## F diffusion along the coincidence interface of Ru(0001) with Ti-terminated TiN(111), matched at 16:13 surface cells, rotated by 13.9°, TiN strained by 0.3% and 0.3%
DFT (r2SCAN) results
remark: this method missed its lab check; an idealized interface
energy penalty for substitutional occupancy by F relative to its most stable state there: 0.69 eV
energy of substitutional F paired with an Ru-site vacancy, relative to the lowest-energy F state there: 1.27 eV
ΔE(F_i) relative to the most stable F state there: 0.00 eV